a Si dangling bond (backed by two Ge and one Si) near the interface of HfO2/SiO2 on Si0.75Ge0.25(001) strained to Si, 0.6 Å into the Si0.75Ge0.25 from interface 4, the lower (001) face of Si0.75Ge0.25 against SiO2, total charge +1, reaction: Si-H + H on an anion → bare Si + H2
functional: r2SCAN
remark: one path at one site in one model; the same calculation in HSE06 missed its lab check
initial-state energy relative to an isolated neutral dangling bond, gas-phase H2 and a hole at the valence-band maximum of Si0.75Ge0.25: 0.90 eV
activated-complex energy relative to an isolated uncharged dangling bond, H2 in vacuum and a hole at the Si0.75Ge0.25 valence-band top: 1.31 eV